DFT results

According to MS0, Al2NiCr (P4/mmm) has a V/N of 12.7 Å^3/atom.
According to HSE06, Ba3SSe2 (P-3m1) (-1% biaxial strain in the (11-20) plane) has a V/N of 34.7 Å^3/atom.
According to PBEsol, LiAlTe2 (lithium aluminum telluride) (I-42d) has a V/N of 29.5 Å^3/atom.
According to HSE06, Sn4PtIrCaSr (Amm2) has a V/N of 23.4 Å^3/atom.